Computed values

formula	system	functional	remark	C_Q (e²qQ/h) of ¹⁷O [MHz]
low-density a-InGaZnO₄ (ρ = 5.24 g/cm³)	O atom (bonded to 1 In, 1 Ga and 2 Zn; 2.24 Å from the defect) at an O vacancy (charge 0; the missing O was bonded to 2 Ga and 1 Zn; nearest metals Ga at 1.7 Å, Ga at 1.8 Å, Zn at 1.9 Å, Zn at 2.9 Å and Zn at 3.6 Å)	HSE06 on r²SCAN geometries	such values missed their lab check; a learned potential made the glass	-3.31